First-principles data

crystal, space group, functional, shear modulus μ [GPa], Young's modulus of elasticity [GPa]
CoZn4, P213, r²SCAN+rVV10, 43, 114
Ca2Pt7GaP3, I-4m2, DFT (r2SCAN), 53, 143
TcAlGe, I4mm, DFT (r2SCAN), 150, 356
Bi2NiO6, P321, r²SCAN+rVV10, 54, 144
Sn11RuO24, Pmmm, DFT (r2SCAN), 100, 258
DyPdTl, P-62m, DFT (r2SCAN), 29, 79
Ni3Zn, Pm-3m, r²SCAN+rVV10, 80, 211
Gd8Lu7IrO24, P-1, DFT (r2SCAN), 72, 189
Na3Ir4Ge4, I-43m, DFT (r2SCAN), 45, 119
FeCo2, P4/mmm, DFT (r2SCAN), 113, 286
MoMn8Ni9Al18, C2/m, DFT (r2SCAN), 80, 200
Zr6AuIn, Pm-3, DFT (r2SCAN), 59, 150